{"compound": "Ti2Ag3C", "space_group": "P-3m1, #164", "method": "DFT (r2SCAN)", "modulus of rigidity (G) [GPa]": 51, "elastic modulus (E) [GPa]": 134}
{"compound": "epsilon-Fe2N-type vanadium hemicarbide", "method": "DFT (r2SCAN)", "modulus of rigidity (G) [GPa]": 135, "elastic modulus (E) [GPa]": 347}
{"compound": "Rb2CuCl3", "space_group": "Pnma, #62", "method": "DFT (r2SCAN)", "modulus of rigidity (G) [GPa]": 11, "elastic modulus (E) [GPa]": 27}
{"compound": "Pt2GaAl", "space_group": "P21", "method": "r2SCAN+rVV10", "modulus of rigidity (G) [GPa]": 75, "elastic modulus (E) [GPa]": 201}
{"compound": "BaY2SnOS", "space_group": "P4/nmm, #129", "method": "r2SCAN+rVV10", "modulus of rigidity (G) [GPa]": 38, "elastic modulus (E) [GPa]": 96}
{"compound": "Cs2SnSe2S", "space_group": "C2/m, #12", "method": "r2SCAN+rVV10", "modulus of rigidity (G) [GPa]": 6, "elastic modulus (E) [GPa]": 17}
{"compound": "CaSnSeS", "space_group": "R3m, #160", "method": "r2SCAN+rVV10", "modulus of rigidity (G) [GPa]": 33, "elastic modulus (E) [GPa]": 82}
{"compound": "Si3N4", "space_group": "C2/m", "method": "DFT (r2SCAN)", "modulus of rigidity (G) [GPa]": 101, "elastic modulus (E) [GPa]": 252, "experiment": "Si3N4 (hexagonal): Young's modulus 310 GPa; Si3N4 (β, P63/m): shear modulus 122 GPa"}
{"compound": "infinite-layer CaCuO2", "method": "r2SCAN+U", "modulus of rigidity (G) [GPa]": 74, "elastic modulus (E) [GPa]": 189}
{"compound": "ScNb3O6", "space_group": "P63/mcm, #193", "method": "DFT-PBEsol", "modulus of rigidity (G) [GPa]": 120, "elastic modulus (E) [GPa]": 294}
{"compound": "Cr7C5", "space_group": "C2/m, #12", "method": "DFT (r2SCAN)", "modulus of rigidity (G) [GPa]": 109, "elastic modulus (E) [GPa]": 268}
{"compound": "NaDyTi2O6", "space_group": "Pmn21, #31", "method": "DFT (r2SCAN)", "modulus of rigidity (G) [GPa]": 87, "elastic modulus (E) [GPa]": 223}
{"compound": "CoMn2V3O8", "space_group": "R-3m, #166", "method": "DFT (r2SCAN)", "modulus of rigidity (G) [GPa]": 48, "elastic modulus (E) [GPa]": 131}
{"compound": "Cs2RbMg3F9", "space_group": "R-3m, #166", "method": "r2SCAN+rVV10", "modulus of rigidity (G) [GPa]": 28, "elastic modulus (E) [GPa]": 72}
{"compound": "Sc17Ti4Ta4C21", "space_group": "P-1, #2", "method": "DFT (r2SCAN)", "modulus of rigidity (G) [GPa]": 116, "elastic modulus (E) [GPa]": 276}
{"compound": "Ba5Mo4SbO8F21", "space_group": "P1, #1", "method": "DFT (r2SCAN)", "modulus of rigidity (G) [GPa]": 22, "elastic modulus (E) [GPa]": 53}
{"compound": "X1-lanthanum monosilicate", "method": "DFT (r2SCAN)", "modulus of rigidity (G) [GPa]": 45, "elastic modulus (E) [GPa]": 117}
{"compound": "TiSiSe", "space_group": "P4/nmm, #129", "method": "r2SCAN+rVV10", "modulus of rigidity (G) [GPa]": 67, "elastic modulus (E) [GPa]": 163}
{"compound": "Cs2Sn2O3", "space_group": "I213, #199", "method": "r2SCAN+rVV10", "modulus of rigidity (G) [GPa]": 14, "elastic modulus (E) [GPa]": 36}
{"compound": "Mg17Zn12", "space_group": "I-43m, #217", "method": "DFT (r2SCAN)", "modulus of rigidity (G) [GPa]": 16, "elastic modulus (E) [GPa]": 45}
{"compound": "TiFeSb", "space_group": "Pnma, #62", "method": "DFT (r2SCAN)", "modulus of rigidity (G) [GPa]": 43, "elastic modulus (E) [GPa]": 113}
{"compound": "BaMoF6", "space_group": "P-1, #2", "method": "DFT (r2SCAN)", "modulus of rigidity (G) [GPa]": 25, "elastic modulus (E) [GPa]": 63}
{"compound": "Th2SiTe2", "space_group": "R-3m, #166", "method": "r2SCAN+rVV10", "modulus of rigidity (G) [GPa]": 18, "elastic modulus (E) [GPa]": 46}
{"compound": "orthorhombic yttrium monoaluminate", "method": "DFT (r2SCAN)", "modulus of rigidity (G) [GPa]": 125, "elastic modulus (E) [GPa]": 314}
{"compound": "Pd8GeS", "space_group": "P-4, #81", "method": "r2SCAN+rVV10", "modulus of rigidity (G) [GPa]": 37, "elastic modulus (E) [GPa]": 102}
{"compound": "Co3Si5", "space_group": "R-3m", "method": "DFT (r2SCAN)", "modulus of rigidity (G) [GPa]": 106, "elastic modulus (E) [GPa]": 272}
{"compound": "RbTi5O8", "space_group": "Cm, #8", "method": "DFT (r2SCAN)", "modulus of rigidity (G) [GPa]": 43, "elastic modulus (E) [GPa]": 114}
{"compound": "Al2SiO2N2", "space_group": "P4122, #91", "method": "DFT (r2SCAN)", "modulus of rigidity (G) [GPa]": 174, "elastic modulus (E) [GPa]": 425}
{"compound": "barium metaniobate (BaNb2O6)", "space_group": "P-31m, #162", "method": "DFT (r2SCAN)", "modulus of rigidity (G) [GPa]": 35, "elastic modulus (E) [GPa]": 95}
{"compound": "ordered Ti3Ge0.5Si0.5", "space_group": "P-4, #81", "method": "DFT (r2SCAN)", "modulus of rigidity (G) [GPa]": 70, "elastic modulus (E) [GPa]": 178}
{"compound": "iridium monosilicide (IrSi)", "space_group": "P213, #198", "method": "DFT (r2SCAN)", "modulus of rigidity (G) [GPa]": 95, "elastic modulus (E) [GPa]": 255}
{"compound": "orthorhombic PbBi2Ta2O9", "method": "DFT (r2SCAN)", "modulus of rigidity (G) [GPa]": 59, "elastic modulus (E) [GPa]": 142}